Within rev-vdW-DF2, one Sn atom on free-standing monolayer 1H-TaS2 with two S vacancies, one in each face and as close as they can be (where it lands) is found to have a shortest tin–sulfur distance of 2.79 Å.